Computed values

ωB97M-V//ωB97X-D3(BJ) run on entrance-channel complex of the gas-phase BCl2OH + H2O → BCl(OH)2 + HCl protolysis, singlet (remark: not checked against measurements) finished: ΔH_298 with respect to the isolated reactants = -31.4 kJ/mol
PBE0-D3(BJ)//ωB97X-D3(BJ) run on product-side complex on the gas-phase ligand-exchange pathway from RhH2Cl + BH3 to RhH3 + BH2Cl, singlet (remark: not checked against measurements) finished: ΔH_298 with respect to the isolated reactants = -197.5 kJ/mol